aqueous [VF5(OH)]²⁻ ion, octahedral, doublet by B3LYP-D4/C-PCM with no outer waters → shortest bond length from V to F 1.838 Å, longest bond length from V to F 1.930 Å, bond length from V to hydroxide 1.874 Å